Calculated properties

When a neutral S atom on N's site in GaN(11$\bar{2}$0) clean surface (1.14 nm² cell) is calculated with RPBE//r²SCAN+rVV10 (remark: r2SCAN+rVV10 missed its lab check; may include the trapping of the dopant's carrier), the segregation energy from the fifth atomic layer to the top atomic layer (negative if favourable) is -2.37 eV, the layer-5-to-layer-2 segregation energy, counting atomic layers (negative means favourable) is -0.94 eV, the segregation energy from the fifth to the third atomic layer (negative if favorable) is -0.35 eV and the segregation energy from the fifth atomic layer to the fourth atomic layer (negative if favourable) is -0.06 eV.